DFT results

* BaO in F-43m: an optimally tuned hybrid with spin-orbit coupling calculated electronic band gap 4.3 eV [measured: BaO (NaCl structure, Fm-3m): band gap 3.98 eV (2 K, direct, at X)]
* Ba2GaSe3 in Cmce, no. 64: r2SCAN meta-GGA calculated electronic band gap 2.2 eV
* O6Rh2W in P4_2/mnm, no. 136: B3LYP calculated electronic band gap 1.6 eV
* AuBaSe3Y in Cmcm, no. 63: HSE06 hybrid DFT calculated electronic band gap 1.9 eV